Task: estimate the DFT-HSE06 result for Mg14ZnCrO16 (space group Pmmm).
Answer: calculated electronic band gap 2.2 eV